Computed values

compound	case	method	remark	E_surf (mean of both faces, relative to the crystal and free HF and H2O at 0 K) [J m⁻²]	formation energy relative to bulk monoclinic P21/c and gas-phase HF and H2O at 0 K [meV per cation]	reaction energy relative to the bare film per O replaced by 2 F, consuming HF and releasing H2O (negative if favorable) [eV]	absolute value of the vacuum-level discontinuity across the film [eV]
freestanding (-101)-oriented monoclinic HfO2 (P21/c) thin film with a thickness of 8 cation layers	F substituted for O at 2 F per O, 3 O replaced per 35 Å² on each face	PBEsol on r²SCAN+rVV10 geometries	not checked against measurements	-0.8	-220.3	-1.667	0.01